HfZrO₄ (HZO) (Pc), W-for-Hf substitution adjacent to a Si-for-Hf substitution (W_{Hf}–Si_{Hf}), polar orthorhombic phase, Hf and Zr in alternate (001) planes, charge 0, spin 1, about C1 symmetry, nucleus: Zr with 7 O at 2.11 to 2.30 Å, 3.36 Å from the atom with the most spin by HSE -> N↑ − N↓ in the atom's Voronoi cell 0.009 electrons, atomic s spin population ρs (PAW sphere) 0.003 electrons, d-orbital spin population in the atom's PAW sphere 0.007 electrons
zinc-blende GaAs (F-43m), Au on Ga's site, charge 0, spin 1, about C3v symmetry, nucleus: As with 3 Ga at 2.42 to 2.43 Å and 1 Au at 2.47 Å, 2.47 Å from the atom with the most spin by r2SCAN on HSE06 geometries (remark: the ground state is unsure; sensitive to the k-mesh) -> N↑ − N↓ in the atom's Voronoi cell 0.026 electrons
A-type lanthana, La monovacancy adjacent to a Hf-for-La substitution (V_{La}–Hf_{La}), charge -1, spin 1/2, about C1 symmetry, nucleus: La with 7 O at 2.36 to 2.86 Å, 2.86 Å from the atom with the most spin by r2SCAN on HSE06 geometries (remark: this charge is never the stable one; not fully relaxed) -> N↑ − N↓ in the atom's Voronoi cell -0.009 electrons
θ-aluminum oxide, N-for-O substitution adjacent to a F-for-O substitution (N_{O}–F_{O}), charge +1, spin 1/2, on the O site with 3 Al at a mean 1.83 Å and the O site with 3 Al at a mean 1.79 Å, about C1 symmetry, nucleus: F with 2 Al at 1.80 to 2.09 Å, part of the defect, 2.79 Å from the atom with the most spin by r2SCAN on HSE06 geometries -> N↑ − N↓ in the atom's Voronoi cell 0.003 electrons